Simulation summary

Formula  Space group  Theory  Result  lab value
VOF3  P4_2nm  r2SCAN+D4  theoretical direct band gap 3.74 eV  -
Ba2SrCl6  Immm  DFT-HSE06  theoretical direct band gap 6.78 eV  -
AgTaS3  Cmcm  r2SCANh  theoretical direct band gap 0.85 eV; mass density 6.87 g/cm³; decomposition energy (negative if stable) 2 meV per atom  AgTaS3 (phase not stated): density 6.82 g/cm³ (orthorhombic, layered)
K3NaFeCl6  C2/m  r2SCAN+U+rVV10  theoretical direct band gap 3.42 eV  -
Cs3NiO2(O2)2  P-1  r2SCAN+U  theoretical direct band gap 0.72 eV  -
Cs2SrF4  Cmcm  DFT-PBEsol  theoretical direct band gap 5.70 eV  -
CuW3TeI5  P-1  DFT-HSE06  theoretical direct band gap 2.34 eV  -
Lu3NS3  R3c  DFT-HSE06  theoretical direct band gap 3.41 eV  -
Ru2TeSe3  R-3  DFT-r2SCAN  theoretical direct band gap 0.47 eV  -
AgBaYSe3  Cmcm  DFT-HSE06  theoretical direct band gap 2.40 eV  -
Cs2Pt3Se4  Fmmm  DFT-HSE06  theoretical direct band gap 2.31 eV  -
SiPS  Cmm2  DFT-HSE06  theoretical direct band gap 2.16 eV  -
BiRhTe  P2_13  DFT-HSE06  theoretical direct band gap 0.64 eV  -
Ba3Zr2Os2O12  Pn-3m  DFT-r2SCAN  theoretical direct band gap 0.26 eV  -
Br2O3  P1  DFT-HSE06  theoretical direct band gap 3.45 eV  -
NaLuSe2  R-3m  DFT-HSE06  theoretical direct band gap 3.95 eV  -
LuCuSe2  P3m1  DFT-HSE06  theoretical direct band gap 2.46 eV  -
WF3  Im-3  r2SCAN+U  theoretical direct band gap 3.72 eV  -
Cs2MnSe4  I-42d  DFT-r2SCAN  theoretical direct band gap 1.07 eV  -
Tl3Cd2AsI4  P-4m2  DFT-HSE06  theoretical direct band gap 1.36 eV  -
CsCuMgTe2  I-4m2  DFT-PBE  theoretical direct band gap 1.62 eV  -
cubic InP  F-43m  DFT-r2SCAN  theoretical direct band gap 1.03 eV  band gap 1.35 eV (cubic (-43m))
Na2MnTe2  Ibam  DFT-HSE06  theoretical direct band gap 3.00 eV; mass density 3.93 g/cm³  -
BiTeI  P3m1  DFT-HSE06  theoretical direct band gap 1.73 eV; theoretical fundamental gap including spin–orbit effects 0.44 eV  optical gap 0.45 eV (295 K, indirect edge, includes energy of participating phonon, absorption edge); BiTeI (P-3m1): band gap 0.38 eV
Hf(SeO3)2  P2_1/c  DFT-HSE06  theoretical direct band gap 5.39 eV  -
Ba2CaWH6  Fm-3m  DFT-r2SCAN  theoretical direct band gap 0.78 eV  -
Bi2O2S  Pnnm  DFT-HSE06  theoretical direct band gap 1.94 eV  -
RbKI2  R-3m  DFT-HSE06  theoretical direct band gap 4.96 eV  -
Sr7NbSi2N9  P21/m  DFT-r2SCAN  theoretical direct band gap 2.02 eV  -
HfMoI7  Cm  r2SCAN+rVV10  theoretical direct band gap 1.83 eV  -
Na3(BF4)I2  P2_1  DFT-PBE  theoretical direct band gap 3.60 eV  -
Ag2PdF6  P-31m  DFT-HSE06  theoretical direct band gap 2.26 eV  -